At the r2SCAN+D3(BJ) level, C14H10Br4FeS9 (space group P-1, no. 2) shows a magnetic moment of 0.13 μB/atom.

At the DFT (LDA) level, MnBPb (space group P2_1/m, no. 11) (parallel spins) shows a magnetic moment of 0.62 μB/atom.

At the WC level, CoCu (space group P4/nmm, no. 129) (pressure: 10 GPa) shows a magnetic moment of 0.74 μB/atom.

According to BEEF-vdW, CrCo2PtN (space group P4/mmm, no. 123) has a magnetic moment of 1.04 μB/atom.

At the DFT-HSE06 level, Sr3LaRuZnO8 (space group Amm2, no. 38) (biaxial ε_∥ = -1.6%, (100) plane) shows a magnetic moment of 0.21 μB/atom.

According to DFT-PBEsol, LaNi2S4 (space group I4_1/a, no. 88) (ferromagnetic) has a magnetic moment of 0.13 μB/atom.

According to DFT-r2SCAN, MnCo2Al (space group P4/mmm, no. 123) has a magnetic moment of 1.03 μB/atom. In the lab, MnCo2Al (B2/L2_1) shows a saturation moment per atom of 1 μB.

According to BEEF-vdW, MnFe6Ni7 (space group P4/mmm, no. 123) has a magnetic moment of 1.49 μB/atom.

At the DFT-PBEsol level, MnCu3Al2 (space group P4/mmm, no. 123) (remark: not the ground state) shows a magnetic moment of 0.59 μB/atom.

At the DFT-r2SCAN level, U2RuC2 (space group I4/mmm) shows a magnetic moment of 0.39 μB/atom.

At the v2-sregTM level, Cu2CoAl3 (space group P4/mmm, no. 123) shows a magnetic moment of 0.12 μB/atom.

At the DFT-r2SCAN level, Pb2Cr3As2O2 (space group I-4m2, no. 119) (ε_biax = -3% in the (001) plane, all other strains zero) (remark: doubtful: it relaxed to a cell whose proportions differ from the given one's by over 8%) shows a magnetic moment of 0.36 μB/atom.

According to DFT-PBEsol, Y2FeC (space group Immm) has a magnetic moment of 0.20 μB/atom.

At the DFT-PBEsol level, Na3ReH6 (space group Fm-3m) shows a magnetic moment of 0.20 μB/atom.

According to LDA+SOC, MnAu3 (space group Pm-3m, no. 221) (remark: not the ground state) has a magnetic moment of 1.07 μB/atom.

At the PBEsol+SOC level, V2Sn3Se10 (space group P-3m1, no. 164) (pressure: 8 GPa) shows a magnetic moment of 0.15 μB/atom.